## AuCd-type NbPt, shear strain of +5.4% between the [010] and [001] directions
PBEsol+DMFT results
largest paramagnetic-state d-shell local moment at long times: 0.169 μ_B
maximum equal-time d-shell moment: 1.742 μ_B
mass enhancement m*/m: 1.123